{"formula": "SiH₃SiH₂ adsorbed on Si-terminated Mo₃Si(110) precovered with 5.9 I per nm²", "case": "slab cell with a surface area of 1.35 nm²", "xc": "rev-vdW-DF2", "shortest adsorbate-surface Si-Si bond length [Å]": 2.37, "nearest surface Mo distance from adsorbate Si [Å]": 2.52, "nearest surface Mo distance from adsorbate H [Å]": 1.78, "longest Si-H bond length in the adsorbate [Å]": 1.84, "adsorbate Si–Si bond length [Å]": 2.35}
{"formula": "SiH2Cl adsorbed on Si-terminated C54-TiSi2(111) precovered with 10.3 CH3 per nm²", "case": "1.36 nm² cell", "xc": "rev-vdW-DF2", "remark": "the surface itself rearranges; the layer has a lower arrangement that the search missed; may include a further rebuilding of the surface", "shortest adsorbate-surface Si-Si bond length [Å]": 2.35, "nearest surface Ti distance from adsorbate Si [Å]": 2.69, "nearest surface Ti distance from adsorbate H [Å]": 1.90, "longest Si-H bond length in the adsorbate [Å]": 1.57, "Si–Cl bond length in the adsorbate [Å]": 2.12}
{"formula": "SiH3 adsorbed on Si-terminated NiSi2(111) precovered with 9.5 Cl per nm²", "case": "1.15 nm² cell", "xc": "rev-vdW-DF2", "remark": "the surface itself rearranges; the layer rearranges into a higher form than its reference, and a lower one may exist", "shortest adsorbate-surface Si-Si bond length [Å]": 2.40, "longest Si-H bond length in the adsorbate [Å]": 1.49}